Q: What does WC give for Sc6RuSe2 (space group P-62m) (remark: doubtful: it includes the strain energy of another functional's geometry)?
A: The ΔHf is -0.91 eV per atom.

Q: What does PBEsol give for HfNb2IrO8 (space group Cmmm)?
A: The ΔHf is -2.44 eV per atom.

Q: What does HSE06 give for Mg₂Se₄SnZn (space group I4̄2m, #121)?
A: The ΔHf is -0.91 eV per atom.

Q: What does WC give for CrMoRu6Al4 (space group Amm2) (remark: doubtful: it includes the strain energy of another functional's geometry)?
A: The ΔHf is -0.49 eV per atom.

Q: What does PET-MAD-S 1.6 (machine-learned potential) give for AlGaHgSe₂ (space group C2/m, #12)?
A: The ΔHf is -0.59 eV per atom.

Task: estimate the MS0 result for Ag2In2SeTe3 (space group C2).
Answer: ΔHf -0.33 eV per atom

Q: What does r2SCAN give for Al₂Co₅Ti₃ (space group P4/mmm, #123) (remark: doubtful)?
A: The ΔHf is -0.50 eV per atom.

Q: What does r2SCAN give for LaRh2NiGa4 (space group R-3m)?
A: The ΔHf is -0.67 eV per atom.

Q: What does PBEsol+D3(BJ) give for BiSb5SeTe8 (space group Cm) (remark: doubtful: it includes the strain energy of another functional's geometry)?
A: The ΔHf is -0.11 eV per atom.

Task: estimate the PBEsol result for HgGa2Se2 (space group C2/m).
Answer: ΔHf -0.39 eV per atom

Q: What does PBEsol give for Mg2Cd2S3Se (space group Cm)?
A: The ΔHf is -1.00 eV per atom.

Q: What does PBEsol give for Ag₃AlCu₁₂ (space group Immm, #71) (remark: doubtful: it relaxed to a cell whose proportions differ from the given one's by over 8%)?
A: The ΔHf is 0.01 eV per atom.